Calculated properties

clean β-Ga2O3(010), ordered monolayer of the amine C10H6F17N (R-NH2 → RNH2*, R = 1H,1H,2H,2H-perfluorodecyl), grafting density 1.46 molecules/nm², 1 per simulation cell by r²SCAN+rVV10 on rev-vdW-DF2 geometries (remark: this kind of calculation missed its lab check; such changes were mostly too negative) => change in work function on coating (the step in the vacuum level, with no band bending) -0.63 eV
bare rutile GeO2(110), ordered monolayer of the thiol C6H6S (R-SH → RS* + H*, R = phenyl, H* on a surface anion), 2.8 molecules per nm², 1 per cell by r²SCAN+rVV10 on rev-vdW-DF2 geometries (remark: this kind of calculation missed its lab check; sensitive to the slab's thickness; such changes were mostly too negative) => change in work function on coating (the step in the vacuum level, with no band bending) -1.66 eV
adsorbate-free TiN(100), ordered monolayer of the phosphonic acid C18H39O3P (R-PO(OH)2 → RPO3H* + ½ H2, R = octadecyl), grafting density 3.2 molecules/nm², 2 per simulation cell by r²SCAN+rVV10 on rev-vdW-DF2 geometries (remark: this kind of calculation missed its lab check; such changes were mostly too negative) => change in work function on coating 0.45 eV
adsorbate-free ZrN(100), ordered monolayer of the phosphonic acid C4H11O3P (R-PO(OH)2 → RPO3H* + ½ H2, R = butyl), grafting density 3.82 molecules/nm², 2 per simulation cell by optB88-vdW on rev-vdW-DF2 geometries (remark: this kind of calculation missed its lab check; such changes were mostly too negative; noisy by about 0.05 eV) => change in work function on coating 0.23 eV